Computed values

| crystal | symmetry | case | method | result |
|---|---|---|---|---|
| intermetallic Ti₃MoCo₂Cu₂ | P4mm, tetragonal | V_Cu× center (next to 4 Co and 5 Ti), 32-site supercell | r2SCAN | mean density of states in a window of roughly ±0.4 eV centred on E_F 0.734 states/eV per atom |
| delta-WC | - | Lu_W center, 1/18 substitution | PET-OMAD-S (machine-learned potential) | energy of substitution 1.74 eV |